DD-PBE0 on HSE06 geometries predicts that the lanthanum–vacancy complex (La(Zr)–V(O)) in baddeleyite (ZrO₂) (charge +2, spin 1/2, on the O site with 3 Zr at a mean 2.09 Å, about C1 symmetry, nucleus: Zr with 7 O at 2.04 to 2.25 Å, 2.21 Å from the atom with the most spin) (remark: the isotropic part is numerically unsure by about 3 MHz; the isotropic part lacks core polarization) has a ⁹¹Zr isotropic hyperfine coupling constant of 8.43 MHz.
PBEsol on HSE06 geometries predicts that the strontium–titanium complex (Sr(Hf)–Ti(Hf)) in ordered Hf₀.₅Zr₀.₅O₂ [Pc] (polar orthorhombic phase, Hf and Zr in alternate (001) planes, charge -1, spin 1/2, about C1 symmetry, nucleus: Zr with 7 O at 2.02 to 2.40 Å, 2.1 Å from the atom with the most spin) (remark: this charge is never the stable one; the isotropic part is numerically unsure by about 3 MHz; the isotropic part lacks core polarization) has a ⁹¹Zr isotropic hyperfine coupling constant of 9.29 MHz.